When the a-AlO0.33N0.78/ML MoSe2 heterojunction is calculated with r2SCAN with hybrid band edges (remark: a learned potential made the glass; this method failed its lab check), the conduction band offset ΔEc (positive if lower in MoSe2) is 1.327 eV and the valence band offset ΔEv (positive if lower in AlO0.33N0.78) is 1.237 eV.
We ran r2SCAN+rVV10 with HSE06 band edges on PbClF (001) [P4/nmm] with a Sb2Se3 (101) [Pnma] overlayer and found that its valence band offset ΔEv (positive if lower in PbClF) is 1.98 eV.
When Sc(0001) on LaScO3(100) (orthorhombic perovskite structure) is calculated with r2SCAN+rVV10 (remark: this method failed a lab check: a work of adhesion's change between two substrates), the work of separation (WoS) is 2.07 J m-2, the min(W_sep, 2γ_metal) is 2.07 J m-2 and the Young's contact angle is 68 deg.
When Nb4N5 (100) [I4/m]/PdCoO2 (01-15) [R-3m] is calculated with r2SCAN+rVV10, the work of interfacial separation is 2.93 J m-2, the minimum distance across the interface d_min is 2.06 Å and the work function of Nb4N5 minus that of PdCoO2 is -1.02 eV.